## hydroxylated tetragonal SrTiO3(001), SrO-ended, with 3.3 OH that bridge two Sr and 3.3 lattice OH per nm², band of the O-H stretch of OH bonded to two Sr (4 modes per cell), 1.2 nm² cell
rev-vdW-DF2 results
remark: such values missed their lab check in r2SCAN+rVV10; the real surface's full reconstruction is left out
intensity-weighted mean harmonic frequency: 3721 cm-1

## Ge(100)-(2×1), with one OH and one H on each dimer, and every OH on the same side of the row, band of the twist of CH2 bonded to C and N (mixed with the wag of CH2 bonded to C and N; the higher in wavenumber of 2 such; one mode per cell) at the reacting site after the step O-H* + Hf(NEtMe)4 → O-Hf(NEtMe)3* + HNEtMe, 1.3 nm² cell
r²SCAN+rVV10 results
remark: the product may have lower forms
ω_harm: 1332 cm-1

## otherwise H-covered Si(110), band of the torsion of SiH bonded to Ge (mixed with the bend of H bonded to two Si; one mode per cell) at the reacting site after the step SiH2Cl* → SiH* + HCl(g) (at two bonded surface atoms (Ge-SiH2Cl and Ge-H)), 1.3 nm² cell
PBEsol results
remark: the product may have lower forms
ω_harm: 490 cm-1

## 4H-carborundum (P63mc, no. 186), C_{i}-C_{i} complex, 4H polytype, charge 0, Cs symmetry, local vibrational mode: the 4th highest of 7, mostly of atoms other than the defect's C and C
r2SCAN results
remark: may lie within the host's longitudinal optical band
harmonic vibrational wavenumber: 988 cm-1
wavenumber ν̃ in the harmonic approximation (C-13 replacing one C-12 atom 1.44 Å away from the defect's C): 966 cm-1

## gaseous C2H⁺, triplet, cation of: ethynyl radical
ωB97X-D3(BJ) results
ω_harm (mode 1 of 4, numbered by increasing wavenumber): 570 cm-1
ω_harm (mode 2 of 4, numbered by increasing wavenumber): 812 cm-1
ω_harm (mode 3 of 4, numbered by increasing wavenumber): 1926 cm-1
ω_harm (mode 4 of 4, numbered by increasing wavenumber): 3278 cm-1

## AlN(0001) with a full mixed monolayer on the first-layer Al atoms (75% NH2, 25% NH3), band of the umbrella of NH3 bonded to Al (3 modes per cell), 1.0 nm² cell
r²SCAN+rVV10 results
remark: the slab has an unscreened polarization field
intensity-weighted mean harmonic frequency: 1273 cm-1
harmonic frequency with H replaced by D: 966 cm-1

## β-Si3N4(0001) with 6.0 NH2 and 6.0 NH per nm², band of the symmetric N-H stretch of NH2 bonded to Hf and Si (one mode per cell) at the reacting site after the step N-H* + Hf(NEtMe)4 → N-Hf(NEtMe)3* + HNEtMe, 1.5 nm² cell
rev-vdW-DF2 results
remark: such values missed their lab check in r2SCAN+rVV10; the product may have lower forms
ω_harm: 3338 cm-1

## alpha-quartz silicon(IV) oxide, Cu_{i}-C_{Si} complex, charge +1, C2 symmetry, local vibrational mode: the 3rd highest of 4, in a phonon gap
HSE06 at r²SCAN's lattice results
remark: its lab check passed, but had no case like this; the structure may be metastable in r2SCAN
harmonic vibrational wavenumber: 954 cm-1

## gaseous AlF2Cl⁺, doublet, cation of: chlorodifluoroaluminium
ωB97X-D3(BJ) results
ω_harm (mode 1 of 6, numbered by increasing wavenumber): 88 cm-1
ω_harm (mode 2 of 6, numbered by increasing wavenumber): 184 cm-1
ω_harm (mode 3 of 6, numbered by increasing wavenumber): 212 cm-1
ω_harm (mode 4 of 6, numbered by increasing wavenumber): 363 cm-1
ω_harm (mode 5 of 6, numbered by increasing wavenumber): 773 cm-1
ω_harm (mode 6 of 6, numbered by increasing wavenumber): 1096 cm-1

## bixbyite indium sesquioxide (Ia-3, no. 206), Ge_{In}-C_{O} complex, charge +3, C1 symmetry, local vibrational mode: the 3rd highest of 4
r2SCAN results
remark: its lab check passed, but had no case like this
harmonic vibrational wavenumber: 839 cm-1
harmonic LVM frequency (defect carbon as ¹³C instead of ¹²C): 833 cm-1

## gaseous RuF(OH), name: fluoro(hydroxo)ruthenium
ωB97X-D3(BJ) results
ω_harm (mode 1 of 6, numbered by increasing wavenumber): 124 cm-1
ω_harm (mode 2 of 6, numbered by increasing wavenumber): 140 cm-1
ω_harm (mode 3 of 6, numbered by increasing wavenumber): 529 cm-1
ω_harm (mode 4 of 6, numbered by increasing wavenumber): 611 cm-1
ω_harm (mode 5 of 6, numbered by increasing wavenumber): 686 cm-1
ω_harm (mode 6 of 6, numbered by increasing wavenumber): 3929 cm-1

## hydroxylated α-Al2O3(0001), with 15.3 bridging OH per nm², band of the bend of OH bonded to two Al (the highest in wavenumber of 3 such; one mode per cell) at the reacting site after the step O-H* + Hf(OMe)4 → O-Hf(OMe)3* + MeOH, 1.4 nm² cell
rev-vdW-DF2 results
remark: such values missed their lab check in r2SCAN+rVV10; the product may have lower forms
ω_harm: 1099 cm-1

## pristine Ru(0001), band of the up-and-down vibration of H bonded to three Ru (one mode per cell) at the reacting site after the step N2H4 → NHNH2* + H* (N2H4 dissociates at a bond to H), 1.0 nm² cell
r²SCAN+rVV10 results
remark: such values missed their lab check in r2SCAN+rVV10; the product may have lower forms
ω_harm: 1124 cm-1
harmonic frequency with H replaced by D: 795 cm-1

## baddeleyite-type hafnium dioxide, Y_{Hf}-N_{O} complex, charge +4, at a 3-fold site of O, C1 symmetry, local vibrational mode: the highest of 3, mainly a stretch of O-N
PBEsol at r²SCAN's lattice results
remark: its lab check passed, but had no case like this
harmonic vibrational wavenumber: 1323 cm-1

## wurtzite GaN (P63mc), Si on Ga's site next to interstitial N, charge 0, Cs symmetry, local vibrational mode: the highest of 11
r2SCAN results
harmonic vibrational wavenumber: 1158 cm-1
harmonic wavenumber after ¹⁴N → ¹⁵N isotopic substitution at the defect N atom: 1132 cm-1
harmonic frequency with the defect's ²⁸Si replaced by ³⁰Si: 1154 cm-1
harmonic wavenumber ν̃ with one nitrogen-14 atom 1.45 Å from the defect's nitrogen replaced by nitrogen-15: 1149 cm-1

## 2H-tungsten(IV) sulfide (P63/mmc, no. 194), N_{S}-Cl_{S} complex, 2H polytype, at the measured lattice, charge 0, C3v symmetry, local vibrational mode: the highest of 3, 2-fold degenerate
r2SCAN results
harmonic vibrational wavenumber: 628 cm-1
harmonic frequency from the reduced set of displacements used to compare functionals: 631 cm-1
harmonic wavenumber after ¹⁴N → ¹⁵N isotopic substitution at the defect N atom: 608 cm-1